{"formula": "Ta(NMe2)5 adsorbed on α-cristobalite SiO2(101) with 4.9 Si-CH3 per nm²", "case": "coverage 0.61 per nm², intact", "xc": "rev-vdW-DF2//r²SCAN+rVV10", "remark": "not checked against measurements", "adsorption energy (negative if bound) [eV]": -0.54}
{"formula": "pyrrole adsorbed on bare α-MoO3(010)", "case": "coverage 0.77 per nm², intact", "xc": "HSE06-D3//r²SCAN+rVV10", "remark": "the gap nearly closes, so it's sensitive to the cell and method", "adsorption energy (negative if bound) [eV]": -0.32}
{"formula": "AlCl3 on the 0.5 ML threefold-O (2×1) precovered Mo(110) surface", "case": "coverage 0.89 × 10¹⁴ cm⁻², molecular state", "xc": "RPA@PBEsol//r²SCAN+rVV10", "remark": "not checked against measurements; counts from the monomer, though the vapour can be largely dimers; at best metastable, as a reacted form is lower in r2SCAN+rVV10", "adsorption energy (negative if bound) [eV]": -1.95}
{"formula": "tBuNH2 adsorbed on fluorinated monoclinic HfO2(-111), with 18.3 F per nm²", "case": "coverage 0.76 × 10¹⁴ cm⁻², molecular state", "xc": "RPBE-D3//r²SCAN+rVV10", "remark": "not checked against measurements; the surface is metastable, as it has a lower form; a bond of the surface opens", "adsorption energy (negative if bound) [eV]": -1.01}
{"formula": "Hf(OMe)4 adsorbed on β-Si3N4(0001) with 6.0 NH2 and 6.0 NH per nm²", "case": "coverage 0.67 × 10¹⁴ cm⁻², molecular state", "xc": "r²SCAN+rVV10", "remark": "not checked against measurements; counts from the monomer, though the vapour can be largely dimers", "adsorption energy (negative if bound) [eV]": -1.24}
{"formula": "adsorbed HF on β-Ga2O3(010) after fluorination to 2.9 terminal plus 8.7 bridging F per nm²", "case": "coverage 0.73 × 10¹⁴ cm⁻², molecular state", "xc": "rev-vdW-DF2//r²SCAN+rVV10", "remark": "not checked against measurements; the surface is metastable, as it has a lower form", "adsorption energy (negative if bound) [eV]": -1.13}
{"formula": "acetone adsorbed on bare α-Al2O3(0001)", "case": "coverage 0.73 × 10¹⁴ cm⁻², molecular state", "xc": "r²SCAN+rVV10", "adsorption energy (negative if bound) [eV]": -1.75}
{"formula": "O3 adsorbed on hydroxylated anatase TiO2(001) with 4.7 × 10¹⁴ terminal OH per cm²", "case": "coverage 0.78 × 10¹⁴ cm⁻², molecular state", "xc": "HSE06-D3//r²SCAN+rVV10", "remark": "not checked against measurements; the real surface's reconstruction is left out", "adsorption energy (negative if bound) [eV]": -0.20}
{"formula": "XeF2 on a Si(100)-(2×1) slab whose dimer atoms each carry one H", "case": "coverage 0.85 × 10¹⁴ cm⁻², molecular state", "xc": "rev-vdW-DF2//r²SCAN+rVV10", "remark": "not checked against measurements; at best metastable, as a reacted form is lower in r2SCAN+rVV10", "adsorption energy (negative if bound) [eV]": -0.21}
{"formula": "SiMe2(NMe2)2 adsorbed on 4H-SiC(0001), with one OH on each top Si atom", "case": "coverage 1.02 × 10¹⁴ cm⁻², molecular state", "xc": "RPBE-D3//r²SCAN+rVV10", "remark": "not checked against measurements; an idealized termination", "adsorption energy (negative if bound) [eV]": -0.55}
{"formula": "H2* on γ-TiAl(110) with Al termination", "xc": "RPBE//rev-vdW-DF2", "remark": "the same calculation in rev-vdW-DF2 missed its lab check", "adsorption energy (negative if bound) [eV]": 0.00}
{"formula": "BuNH2 adsorbed on Ru(0001), with a quarter layer of O in hcp hollows (2×2)", "case": "coverage 0.99 × 10¹⁴ cm⁻², molecular state", "xc": "r²SCAN+rVV10", "remark": "not checked against measurements", "adsorption energy (negative if bound) [eV]": -1.97}